First-principles data

## a free-standing (001) film of 6 cation layers cut from polar orthorhombic (Pca21) HfO2, polar axis c, 1×2 cell, with 2 × (OH⁻ added on the positive face and H⁺ added on the negative face), doped with 1 Be for Hf and 1 O vacancy per 52 Å² cell, dopants in the outermost cation layer at the polarization's positive face
PBEsol on r²SCAN+rVV10 geometries results
remark: the same calculation in r2SCAN+rVV10 missed its lab check; includes a lasting rearrangement of the host; includes a rearrangement of a face with the dopants in the middle
segregation energy from the film's middle (negative if favorable): -0.394 eV per Be